G0W0 from r2SCAN (with r2SCAN's spin-orbit coupling added) predicts that YCl3 (R-3c) has a computed minimum direct band gap (G0W0+SOC) of 7.78 eV and a computed minimum direct gap minus fundamental gap from G0W0 with spin-orbit coupling of 0.16 eV.